Formula & Space group & Case & Method & Electronic density of states near the Fermi level (within about 0.2 eV) [states/eV per atom] \\
\hline
SrLa2Cu6 & - & (10-10) thin film, about 13 Å thick ({11-20} on the underlying hexagonal axes), with Ag for the outermost Cu & r2SCAN meta-GGA & 0.692 \\
monoclinic Ta3WSe8 & Cm & atomically thin sheet, 1 layer & r2SCAN meta-GGA & 0.436 \\